Si diffusion along the coincidence interface of Mo(110) with Ta-terminated WC-type TaN(0001), lattices matched 15:14 by surface cells, in-plane rotation 0.4°, TaN lattice strained to fit by 1.4% and -0.7%
functional: r²SCAN
remark: this method missed its lab check; an idealized interface
relative energy of substitutional Si, referenced to the most stable Si state there: 0.00 eV
energy of the Si_Mo–V_Mo pair relative to the most stable Si state there: 2.71 eV
energy difference between the Si interstitial or interstitialcy and the most stable state of Si there: 2.98 eV

gas-phase conversion of GaH(CH3)2 to GaH2(CH3) via protonolysis by H2 with release of CH4
functional: PW6B95-D3(BJ)//ωB97X-D3(BJ)
remark: the same calculation in ωB97M-V missed its lab check on activation energies
298 K activation enthalpy for the singlet channel measured from the separated-reactant asymptote: 131.1 kJ mol⁻¹

CH3CH2OH* → CH3CHOH* + H* step on ruthenium(0001) carrying 1.9 preadsorbed 1,3-cyclohexadiene (chd) molecules per nm², 1.59 nm² cell, chd: 1,3-cyclohexadiene
functional: rev-vdW-DF2
breaking C-H bond distance at the TS: 1.49 Å
ν‡ (magnitude of the imaginary frequency, fixed slab): 938 cm⁻¹
q_Bader(ads) at the TS: -0.17 e
ΔE_ZPE‡ for the forward reaction: -0.16 eV

N2TaTi in I4_1/amd, tetragonal, Bi diffusing by the vacancy mechanism, ordered compound, not a random alloy, X_N–V_N pair (X = migrating atom)
functional: r²SCAN
Bader charge on Bi at the saddle point: -0.82 e
m_Bi at the TS: 0 μ_B
transition-state relaxation volume: 28.7 Å^3
shortest Bi-Ti interatomic distance at the saddle point: 2.45 Å
shortest Bi-Ta interatomic distance at the saddle point: 2.53 Å
shortest Bi-N interatomic distance at the saddle point: 2.57 Å

alpha-cristobalite SiO2 (101) surface, single silanol coverage 4.9 /nm², reaction O-H* + Ni(dmamp)2 → O-Ni(dmamp)* + Hdmamp (first ligand exchange; dmamp = 1-dimethylamino-2-methyl-2-propoxo), 1.63 nm² surface cell
functional: r2SCAN+rVV10
remark: this method missed its lab check on barriers; a higher saddle may lie on the way; a lower path may exist; a spin crossing wasn't calculated
surface reaction barrier from the adsorbed reactant, E_act: 0.49 eV
TS energy vs. separated reactants: -1.34 eV
reverse barrier from the adsorbed products: 0.12 eV
overall barrier height, largest energy difference between any state and a later, higher one, counting desorption: 1.55 eV

amorphous In-Ga-Zn-O (In:Ga:Zn = 1:1:4), Zn atom (bonded to 4 O; 2.43 Å from the defect) at an O vacancy with one H 3.8 Å away (charge -1; as H on metal; the missing O was bonded to 1 In, 1 Ga and 2 Zn; the metals nearest to the vacant site are Zn at 1.6 Å, In at 1.6 Å, Zn at 2.1 Å, Zn at 2.4 Å and Ga at 2.9 Å)
functional: LAK on r2SCAN geometries
remark: such values missed their lab check; a learned potential made the glass; it may ionize in a larger cell; metals trap two of the electrons, and in HSE06 such forms are almost never as stable as charge +1
⁶⁷Zn quadrupolar coupling constant C_Q: 32.2 MHz

H at an interstitial site in a-SnO2, EF = E_CBM, μ = ½E(H2)
functional: r²SCAN
remark: a learned potential made the glass; the activation energy is too high, to judge by measurements on In-Ga-Zn oxides
σ(E_f,min + Em,LR) over samples, q = +1: 0.12 eV

gaseous Ge(dmae)2, name: bis(2-dimethylaminoethoxo)germanium
functional: ωB97M-V//ωB97X-D3(BJ)
E(cation//cation) − E(cation//neutral): -0.86 eV

single O2 molecule in an interstitial position in amorphous 1:5 In-Ga oxide, mean over sites next to voids
functional: DD-PBE0
remark: a learned potential made the glass; not checked against measurements, and a related check on crystals missed
(0/2-) transition level below the conduction band: 1.37 eV
(0/1-) acceptor level below the conduction band: 1.57 eV
(1-/2-) double acceptor level below the conduction band: 1.18 eV

titanium monocarbide in Fm-3m, cubic, Ar interstitial migration, Ar on the C sublattice in equilibrium, displaced C ejected, ambient 1 bar of Ar, dilute-limit, compound formation neglected
functional: PBEsol + harmonic transition-state theory on rescaled r2SCAN geometries and vibrations
remark: not checked against measurements; the lowest interstitial has a host atom off its site, which may take a high barrier to reach; the small cell strains the saddle, raising its energy; a lower path may have been missed
log₁₀[Φ/(atoms m⁻¹ s⁻¹)] at 100 °C: -172.1
log₁₀[Φ/(atoms m⁻¹ s⁻¹)] at 400 °C: -88.0
log₁₀[Φ/(atoms m⁻¹ s⁻¹)] at 800 °C: -48.9

MeCp* layer on Ir(100), surface cell area 1.86 nm²
functional: RPBE//rev-vdW-DF2
remark: not checked against measurements; a forced packing, past saturation
mean reaction energy per adsorbate for forming the adlayer from CH4(g) and H2(g), at 3.2 nm⁻²: 6.88 eV

3C-silicon carbide, Cu incorporated on the C sublattice, neutral defect with 3 unpaired electrons, concentration 1 × 10²⁰ cm⁻³
functional: r2SCAN + T-matrix and Boltzmann transport
remark: this method missed its lab check; leaves out scattering by the defect's spin or reorientation
mean inverse phonon lifetime at 2 THz from defect-induced force-constant changes alone: 0.18 ns⁻¹
mean inverse phonon lifetime at 3 THz from defect-induced force-constant changes alone: 1.1 ns⁻¹
mean inverse phonon lifetime at 4 THz from defect-induced force-constant changes alone: 4.8 ns⁻¹
mean inverse phonon lifetime at 6 THz from defect-induced force-constant changes alone: 200 ns⁻¹
mean inverse phonon lifetime at 8 THz from defect-induced force-constant changes alone: 120 ns⁻¹
mean inverse phonon lifetime at 12 THz from defect-induced force-constant changes alone: 100 ns⁻¹